Computed values

Formula & Symmetry & System & Theory & Result \\
\hline
Pd2BiTe & P-6m2 & - & PBEsol & DOS near EF (about ±0.2 eV) 0.512 states/eV per atom; mean magnitude of the group velocity on the Fermi surface 5.968 10⁵ m/s \\
Au2Cu3 & R-3m & - & r2SCAN & DOS near EF (about ±0.2 eV) 0.286 states/eV per atom \\
Ba2IrO6 & Fm-3m & - & optB86b-vdW & DOS near EF (about ±0.2 eV) 0.629 states/eV per atom \\
Ir3Si & I4/mcm & +3% biaxial strain in the (001) plane & PBEsol & DOS near EF (about ±0.2 eV) 0.763 states/eV per atom; E_strain 34.46 meV/atom; mean in-plane stress σ∥ (positive = tensile) 12.21 GPa \\
HfPd2Se6 & C2/m & - & r2SCAN+SOC & DOS near EF (about ±0.2 eV) 0.103 states/eV per atom \\
In2Ag2Sn3 & I4/mmm & - & HSE06 & DOS near EF (about ±0.2 eV) 0.340 states/eV per atom \\
Mo3CoPt2Ni2 & Pmmm & - & PBEsol & DOS near EF (about ±0.2 eV) 1.082 states/eV per atom; spin polarization near the Fermi level 0.05 %; largest atomic spin magnetic moment 0.233 μB \\
Ti4SnSiC2 & P-6m2 & +1% uniaxial strain along [11-20] & LDA & DOS near EF (about ±0.2 eV) 0.416 states/eV per atom \\